Simulation summary

crystal & symmetry & method & remark & result \\
\hline
Fe4Pd7Pt & P-1 & DFT-r2SCAN & - & states at the Fermi level 0.68 per eV per atom \\
CsRb$_{2}$I$_{3}$ & P-3m1 & r2SCAN + spin-orbit coupling & - & valence spin splitting 0.00 meV; valence spin splitting coefficient α 0.00 eV Å; conduction spin splitting 0.00 meV; conduction spin splitting coefficient α 0.00 eV Å \\
CaPdF$_{6}$ & R-3m & DFT-r2SCAN & - & electron effective mass 1.80 m_e \\
Ca$_{6}$Ag$_{3}$Si$_{5}$ & Cm & DFT-r2SCAN & - & resistivity times mean free path along worst axis 202 ×10⁻¹⁶ Ω m² \\
antifluorite potassium monoxide & - & DFT-r2SCAN & - & nearest neighbours (K–O) 2.76 Å \\
RhH$_{2}$F$_{6}$ & C2/c & r2SCAN+rVV10 shifted to the HSE06 gap & - & theoretical onset above band gap 0.00 eV; onset of direct absorption at 10 per μm 4.20 eV; direct absorption at 589 nm 0.00 per μm; efficiency of an ideal solar cell 0.5 μm thick by direct absorption 7.8 % \\
Ti2RhSn & P4/mmm & DFT-r2SCAN & - & elastic constant (C11) 180 GPa; elastic constant (C12) 146 GPa; elastic constant (C13) 118 GPa; elastic constant (C33) 228 GPa; elastic constant (C44) 82.2 GPa; elastic constant (C66) 91.4 GPa \\
ordered Ba$_{0.5}$Ca$_{0.5}$Te & P6$_{3}$/mmc & r2SCAN+rVV10 & - & theoretical band gap 1.6 eV \\
RbCo$_{2}$F$_{6}$ & C2/m & r2SCAN+U & - & electrons per atom (filled shells, Rb 4p) 6.0; band centre from the valence band top (filled shells, Rb 4p) -8.63 eV; electrons per atom (filled shells, Co 3d) 6.9; band centre from the valence band top (filled shells, Co 3d) -4.16 eV; electrons per atom (filled shells, F 2p) 5.7; band centre from the valence band top (filled shells, F 2p) -3.93 eV \\
LaRh$_{2}$B$_{2}$C & I4/mmm & DFT-r2SCAN & metallic, and in good metals electrons carry most of the heat & electronic thermal conductivity by Wiedemann Franz at 300 K 46 W/(m K); bulk over shear modulus 3.18; longitudinal sound speed 5.89 km/s; transverse sound speed 2.77 km/s; mean sound speed 3.12 km/s; Debye temperature 395 K; minimum lattice thermal conductivity 1.2 W/(m K) \\
Nd$_{3}$Co$_{13}$B$_{2}$ & P6/mmm & DFT-r2SCAN & - & permittivity at 633 nm (ε1) -4.7; permittivity at 633 nm (ε2) 22 \\
Ti$_{6}$Sn$_{2}$N & P-3m1 & DFT-r2SCAN & - & nearest neighbours (Ti–N) 2.07 Å; nearest neighbours (Ti–Sn) 2.96 Å \\